At the r2SCAN meta-GGA level, O3-NaCoO2 [R-3m] (-2% biaxial strain in the (0001) plane) shows an energy difference ΔE with respect to the unstrained lattice of 10.11 meV atom⁻¹ and a mean biaxial stress (tension positive) of -8.791 GPa. At the GGA-PBEsol level, NbAlO<sub>4</sub> [P2/c] shows a Voigt–Reuss–Hill shear modulus of 90.67 GPa, a Young's modulus (Voigt–Reuss–Hill average) of 237.7 GPa, a maximum phonon frequency at Γ (simulation cell) of 828.4 cm-1, a Voigt-Reuss-Hill Poisson ratio ν<sub>VRH</sub> of 0.311, a longitudinal wave speed c<sub>L</sub> in a polycrystal of 8.064 km s⁻¹ and a transverse sound velocity v<sub>t</sub> of the polycrystalline aggregate of 4.225 km s⁻¹.